DFT results

crystal & symmetry & functional & mixing enthalpy with respect to P4/nmm NbW and P4/nmm TaW [meV atom⁻¹] \\
\hline
TaNbW2 & P4mm & RPA@r²SCAN & 2.799 \\